Calculated properties

GGA-PBEsol predicts that the solute In on the (0001) surface of Ru (P63/mmc) (unreconstructed, with the A step (close-packed, with a square microfacet), on the vicinal (01-19) surface with terraces 10.5 Å wide on average, between A and B steps in turn, one In per 8.1 Å of step, with In in place of a top-layer Ru atom in the terrace's middle) has a height h above the ideal (unrelaxed) terrace of 0.45 Å and a minimum In-Ru distance of 2.81 Å. GGA-PBEsol gives the Si impurity on the (111) surface of cubic Cu (Fm3̄m, No. 225) (unreconstructed, with the A step (close-packed, with a square microfacet), on the vicinal (557) surface with terraces 12.4 Å wide, one Si per 7.6 Å of step, with Si in place of a top-layer Cu atom in the terrace's middle) a height h above the ideal (unrelaxed) terrace of -0.03 Å and a minimum Si-Cu distance of 2.47 Å. GGA-PBEsol predicts that the Cu impurity on the (111) surface of cubic Pt (Fm3̄m, No. 225) (unreconstructed, with the B step (close-packed, with a triangular microfacet), on the vicinal (332) surface with terraces 12.8 Å wide, one Cu per 8.3 Å of step, with Cu as an adatom on the terrace, in an fcc hollow) has a height h above the ideal (unrelaxed) terrace of 1.86 Å and a minimum Cu-Pt distance of 2.47 Å.